First-principles data

ScZrCu2 [Fm-3m] by DFT-r2SCAN -> root-mean-square Fermi speed ⟨v_F²⟩^(1/2) 3.56 10⁵ m/s, plasma frequency for light polarized along a 4.36 eV, plasma energy along the b direction 4.36 eV, plasma frequency along the c axis 4.36 eV
Mg3CdO4 [Pmn21] by DFT-HSE06 -> theoretical direct gap Eg^dir 3.86 eV, theoretical energy gap including spin-orbit interaction 3.74 eV, D_calc 4.04 g/cm3, E_compound − E_competing phases 76 meV per atom
Ni2Al2Ge2O9 (01-12) surface [P-3c1] by r²SCAN+U -> surface formation energy 1.54 J m-2
ZnGaGeN3 [P21] by DFT-r2SCAN -> formation energy from the elements -0.42 eV atom⁻¹
Ge2As2S7 [Pna21] by DFT-r2SCAN -> B0 6 GPa
Y2Ir3Ge5 [P4/mnc] by Meep, on r²SCAN -> dense-line contrast of the mask 94.5 %, mask's best-focus shift between two pitches 6.0 nm
TlCuO [I-4m2], temperature: 600, bands: hse06, carriers: electrons, doping: 19 by phonons at Γ and the response to a field (r²SCAN+U) -> static dielectric constant used in AMSET 13.5, effective polar phonon energy 22 meV
Tl2In10Sn3Te19 [C2] by DFT-HSE06 -> theoretical direct gap Eg^dir 1.49 eV